First-principles data

compound	symmetry	system	theory	result
TaWCo4	P-3m1	(10-10) surface, 12.1 Å film	DFT-PBEsol	avg. NN distance r_NN 2.398 Å; height difference between the highest and lowest nuclei in the film 10.89 Å; shortest interatomic distance 2.209 Å
InTi2Hf3(010) surface	Cmmm	film thickness 13.2 Å	DFT-r2SCAN	avg. NN distance r_NN 2.967 Å; height difference between the highest and lowest nuclei in the film 11.02 Å; shortest interatomic distance 2.918 Å
ZrS2(001) surface	Fd-3m	film thickness 7.7 Å	DFT-HSE06	avg. NN distance r_NN 2.478 Å; height difference between the highest and lowest nuclei in the film 5.607 Å; shortest interatomic distance 2.440 Å
La4YGa5	P4/mmm	(101) surface, 10.8 Å film	DFT-r2SCAN	avg. NN distance r_NN 2.939 Å; height difference between the highest and lowest nuclei in the film 11.00 Å; shortest interatomic distance 2.569 Å
CuLa2Si2(010) surface	C2/m	film thickness 6.3 Å	DFT-r2SCAN	avg. NN distance r_NN 2.623 Å; height difference between the highest and lowest nuclei in the film 4.381 Å; shortest interatomic distance 2.318 Å
Ag2Ba(11-20) surface	P6/mmm	film thickness 7.2 Å	DFT-r2SCAN	avg. NN distance r_NN 2.990 Å; height difference between the highest and lowest nuclei in the film 4.713 Å; shortest interatomic distance 2.753 Å
CdGaSbTe	R3m	(11-20) surface, 6.6 Å film	DFT-HSE06	avg. NN distance r_NN 2.683 Å; height difference between the highest and lowest nuclei in the film 4.926 Å; shortest interatomic distance 2.619 Å
Ta3Zr2Ge4(010) surface	P2_1/c	film thickness 13.9 Å	DFT-r2SCAN	avg. NN distance r_NN 2.634 Å; height difference between the highest and lowest nuclei in the film 12.61 Å; shortest interatomic distance 2.520 Å
Au2CsF7(001) surface	C2/c	film thickness 6.3 Å	DFT-HSE06	avg. NN distance r_NN 2.024 Å; height difference between the highest and lowest nuclei in the film 5.913 Å; shortest interatomic distance 1.884 Å
Zn3AgRh2(010) surface	Cmmm	film thickness 12.7 Å	DFT-r2SCAN	avg. NN distance r_NN 2.576 Å; height difference between the highest and lowest nuclei in the film 11.05 Å; shortest interatomic distance 2.520 Å
WMgCa2N4(110) surface	Pmn2_1	film thickness 9.5 Å	DFT-HSE06	avg. NN distance r_NN 1.990 Å; height difference between the highest and lowest nuclei in the film 8.070 Å; shortest interatomic distance 1.846 Å
beta-Bi2Rh(010) surface	-	film thickness 12.8 Å	DFT-r2SCAN	avg. NN distance r_NN 2.709 Å; height difference between the highest and lowest nuclei in the film 12.65 Å; shortest interatomic distance 2.620 Å
CrTa3	-	slab cut parallel to the (110) plane, ~9 Å thick, outermost Cr replaced by W	DFT-PBEsol	avg. NN distance r_NN 2.693 Å; thickness between the outermost atoms 6.683 Å; distance from a substituted site to the nearest host atom in the film 2.679 Å
Ni4Pd4Rh(110) surface	I4/mmm	film thickness 11.2 Å	DFT-r2SCAN	avg. NN distance r_NN 2.537 Å; height difference between the highest and lowest nuclei in the film 9.387 Å; shortest interatomic distance 2.444 Å
Sn2NbS6	C2/m	two-dimensional structure, 2-layer	r2SCAN+D3(BJ)	avg. NN distance r_NN 2.502 Å; thickness between the outermost atoms 9.014 Å; mean spacing of neighbouring layers 5.860 Å
Cs2PbF6	P-3m1	(10-10) surface, 11.1 Å film	DFT-HSE06	avg. NN distance r_NN 2.294 Å; height difference between the highest and lowest nuclei in the film 9.096 Å; shortest interatomic distance 2.047 Å
Co6HfSi6(10-11) surface	P6/mmm	film thickness 11.0 Å	DFT-r2SCAN	avg. NN distance r_NN 2.322 Å; height difference between the highest and lowest nuclei in the film 9.860 Å; shortest interatomic distance 2.238 Å
WTi(110) surface	Cmme	film thickness 5.1 Å	DFT-r2SCAN	avg. NN distance r_NN 2.585 Å; height difference between the highest and lowest nuclei in the film 3.756 Å; shortest interatomic distance 2.483 Å
Cd3S2Te(010) surface	Fdd2	film thickness 12.8 Å	DFT-HSE06	avg. NN distance r_NN 2.562 Å; height difference between the highest and lowest nuclei in the film 11.35 Å; shortest interatomic distance 2.462 Å
HgSn5Se6(010) surface	C2/m	film thickness 18.8 Å	DFT-PBEsol	avg. NN distance r_NN 2.828 Å; height difference between the highest and lowest nuclei in the film 16.55 Å; shortest interatomic distance 2.714 Å
Au3Pt(100) surface	I4/mmm	film thickness 6.2 Å	DFT-r2SCAN	avg. NN distance r_NN 2.803 Å; height difference between the highest and lowest nuclei in the film 4.436 Å; shortest interatomic distance 2.744 Å
Zr3NO(0001) surface	R-3	film thickness 5.2 Å	DFT-r2SCAN	avg. NN distance r_NN 2.120 Å; height difference between the highest and lowest nuclei in the film 4.396 Å; shortest interatomic distance 2.086 Å
YTe2	-	slab cut parallel to the (100) plane, ~11 Å thick, outermost Te replaced by Se	DFT-PBEsol	avg. NN distance r_NN 2.976 Å; thickness between the outermost atoms 9.788 Å; distance from a substituted site to the nearest host atom in the film 2.728 Å
Pb2O3	Pnma	(001) surface, 8.8 Å film	DFT-HSE06	avg. NN distance r_NN 2.128 Å; height difference between the highest and lowest nuclei in the film 7.604 Å; shortest interatomic distance 2.026 Å
Al2Ni2Co(001) surface	I4/mmm	film thickness 14.4 Å	DFT-r2SCAN	avg. NN distance r_NN 2.419 Å; height difference between the highest and lowest nuclei in the film 12.86 Å; shortest interatomic distance 2.400 Å
TiV2WN2	Imm2	(010) surface, 4.2 Å film	DFT-r2SCAN	avg. NN distance r_NN 1.986 Å; height difference between the highest and lowest nuclei in the film 2.747 Å; shortest interatomic distance 1.951 Å
TaHf4N4(001) surface	I4/m	film thickness 6.8 Å	DFT-r2SCAN	avg. NN distance r_NN 2.185 Å; height difference between the highest and lowest nuclei in the film 4.734 Å; shortest interatomic distance 2.165 Å
Ga2Ir2ScMg	-	slab cut parallel to the (11-20) plane, ~9 Å thick, outermost Ga replaced by Ge	DFT-PBEsol	avg. NN distance r_NN 2.585 Å; thickness between the outermost atoms 7.037 Å; distance from a substituted site to the nearest host atom in the film 2.483 Å
YAgS2	P2/m	(100) surface, 6.5 Å film	DFT-HSE06	avg. NN distance r_NN 2.557 Å; height difference between the highest and lowest nuclei in the film 4.769 Å; shortest interatomic distance 2.486 Å
Al2Sr(11-20) surface	P6/mmm	film thickness 13.9 Å	DFT-PBEsol	avg. NN distance r_NN 2.896 Å; height difference between the highest and lowest nuclei in the film 11.99 Å; shortest interatomic distance 2.631 Å
TaIr	-	(101) film, about 11 Å thick ({210} on the underlying cubic axes), with Pd for the outermost Ir	DFT-PBEsol	avg. NN distance r_NN 2.701 Å; thickness between the outermost atoms 9.486 Å; distance from a substituted site to the nearest host atom in the film 2.715 Å
KIrS2	-	(11-20) film, about 11 Å thick (on the ordered crystal's own axes), with Rb for the outermost K	DFT-PBEsol	avg. NN distance r_NN 2.511 Å; thickness between the outermost atoms 10.95 Å; distance from a substituted site to the nearest host atom in the film 3.214 Å